crystal & case & theory & remark & result \\
\hline
amorphous Al$_{2}$O$_{3}$ with 7.2 OH groups/nm² & O atom (bonded to C and Si) of intact adsorbed SiPh(OMe)3, at a coverage of 0.45/nm² & r2SCAN+rVV10 & one small patch, and a learned potential made the glass; the surface is metastable, as it has a lower form & d(O–C) 1.44 Å; d(O–Si) 1.62 Å; height h above the top non-H atom of the adsorbate-free slab 2.3 Å \\
diamond (C) & Al–O complex (Al$_{C}$–O$_{C}$), defect charge -2, C1 point symmetry & HSE06 at r2SCAN's lattice & - & length of the defect's O-C bond 1.284 Å \\
bare monoclinic HfO2(001) & O atom (bonded to C and Si; one of 2 alike) of intact adsorbed Si(OEt)4, coverage 0.95 per nm² & r2SCAN+rVV10 & the surface is metastable, as it has a lower form; partly dissociated, with a bond stretched by over 18%; at best metastable, as a reacted form is lower & d(O–C) 1.43 Å; d(O–Si) 1.63 Å; height h above the top non-H atom of the adsorbate-free slab 2.4 Å \\